Calculated properties

With HISS, we obtain for Mg4ZnSe5 [R3m] a calculated VBM–CBM gap of 3.41 eV.
With DFT-r2SCAN, we obtain for SrO2 [Cmcm] (on the lattice of CaO2) a calculated VBM–CBM gap of 3.24 eV.